- LiYCu4 (F-43m, #216): vdW-DF density of states within about 0.4 eV of the Fermi level 0.500 states/eV per atom
- LaIrGe3 (I4mm, #107), point defect As(Ge) (5-fold site), 1 in 15: rev-vdW-DF2 density of states within about 0.4 eV of the Fermi level 0.313 states/eV per atom
- Hf2Nb3WN6 (P3m1, #156), point defect V(W)⁰, 48-atom cell: r2SCAN+D3(BJ) density of states within about 0.4 eV of the Fermi level 0.300 states/eV per atom
- B1 aluminum arsenide, point defect Si(Al), 1 in 16: DFT-PBEsol density of states within about 0.4 eV of the Fermi level 0.373 states/eV per atom
- Pb5Sb (R32, #155): optB88-vdW density of states within about 0.4 eV of the Fermi level 0.538 states/eV per atom
- Zr6CN3 (R3, #146), point defect O(N) (site 3 of 3), 1 in 9: DFT-PBE density of states within about 0.4 eV of the Fermi level 0.518 states/eV per atom
- LaRu2Si2 (I4/mmm, #139), point defect Au(Ru), 1 in 10: DFT-PBE density of states within about 0.4 eV of the Fermi level 0.475 states/eV per atom
- PdCoPt3Ni3 (P-4m2, #115), point defect Cu(Pt) (next to 4 Ni, 4 Pd and 4 Pt), 16.7% Cu: DFT (LDA) density of states within about 0.4 eV of the Fermi level 1.281 states/eV per atom, spin polarisation near the Fermi level -43.73 %, net spin moment of the cell 9.464 μB, largest spin moment on one atom 1.918 μB
- HfZr2CN2 (P-3m1, #164), point defect P(C), 1 in 4: DFT-PBEsol density of states within about 0.4 eV of the Fermi level 0.306 states/eV per atom
- TaWS2Se2 (P3m1, #156), point defect P(Se) (site 1 of 4), 1 in 12: PBE+D3(BJ) (remark: doubtful: the average over energy may be far from the value at the Fermi level itself, and can even change the other way) density of states within about 0.4 eV of the Fermi level 0.362 states/eV per atom
- δ-TiH2 (Fm-3m), neutral C interstitial, 48-atom cell: DFT-PBEsol density of states within about 0.4 eV of the Fermi level 0.450 states/eV per atom
- Ta4CN (P-3m1, #164), point defect V(N)⁰, 24-atom cell: DFT-PBEsol density of states within about 0.4 eV of the Fermi level 0.520 states/eV per atom
- Ta2MoCN2 (Amm2, #38): DFT-PBE density of states within about 0.4 eV of the Fermi level 0.191 states/eV per atom
- TaWSe4 (P-6m2), Br substituting for Se (next to 3 Ta), 1 in 16: rev-vdW-DF2 density of states within about 0.4 eV of the Fermi level 0.261 states/eV per atom
- Ga2SbBi (R3m, #160), point defect V(Ga)⁰ (next to 1 Bi and 3 Sb), 28-atom cell: r2SCAN+SOC density of states within about 0.4 eV of the Fermi level 0.272 states/eV per atom
- bcc tantalum metal: DFT-PBE density of states within about 0.4 eV of the Fermi level 1.319 states/eV per atom
- VW (Cmmm, #65), point defect Ti(V), 25% Ti: DFT-PBE density of states within about 0.4 eV of the Fermi level 1.049 states/eV per atom
- Au2CuSn3 (P-31m, #162), point defect Ga(Au) (site 1 of 3), 8.33% Ga: DFT-PBE density of states within about 0.4 eV of the Fermi level 0.383 states/eV per atom
- L21 MnNi2Sb, point defect Sn(Sb), 1 in 8: DFT-PBE density of states within about 0.4 eV of the Fermi level 0.571 states/eV per atom, spin polarisation near the Fermi level -12.73 %, net spin moment of the cell 30.96 μB, largest spin moment on one atom 3.498 μB
- ordered In0.5Al0.5MnGe (P4mm, #99): DFT-PBE density of states within about 0.4 eV of the Fermi level 0.527 states/eV per atom, spin polarisation near the Fermi level 4.24 %, largest spin moment on one atom 2.268 μB
- NbMoCo4 (F-43m, #216): WC density of states within about 0.4 eV of the Fermi level 1.651 states/eV per atom
- Mg5AgAuZn5 (Pm): SCAN (remark: doubtful) density of states within about 0.4 eV of the Fermi level 0.305 states/eV per atom
- hexagonal Laves phase ScFe2: DFT (LDA) density of states within about 0.4 eV of the Fermi level 1.038 states/eV per atom, spin polarisation near the Fermi level -0.85 %, largest spin moment on one atom 1.367 μB
- NbWIr2O8 (Cmmm, #65): DFT-r2SCAN density of states within about 0.4 eV of the Fermi level 0.274 states/eV per atom
- C15 ZrV2, point defect Hf(Zr), 12.5% Hf: DFT-PBE density of states within about 0.4 eV of the Fermi level 1.707 states/eV per atom
- ordered Hf0.5Zr0.5 (P-6m2, #187): DFT-PBE density of states within about 0.4 eV of the Fermi level 1.012 states/eV per atom
- ordered Hf0.5Ti0.5N (P4/mmm, #123): LAK density of states within about 0.4 eV of the Fermi level 0.409 states/eV per atom
- CaHgGeSb2 (P-6m2), Sc substituting for Ca, 25% Sc: optB88-vdW density of states within about 0.4 eV of the Fermi level 0.405 states/eV per atom
- tungsten mononitride (P6_3/mmc, #194), point defect H(i)⁰, 36-atom cell: DFT-PBE density of states within about 0.4 eV of the Fermi level 0.400 states/eV per atom
- sodium iron arsenide (P4/nmm, #129): rSCAN density of states within about 0.4 eV of the Fermi level 0.522 states/eV per atom
- Co2Al5 (P63/mmc), neutral Al vacancy (next to 6 Al and 6 Co), 28-atom cell: LAK density of states within about 0.4 eV of the Fermi level 0.414 states/eV per atom
- TiTa2NbO8 (C2/m, #12): DFT-r2SCAN density of states within about 0.4 eV of the Fermi level 0.507 states/eV per atom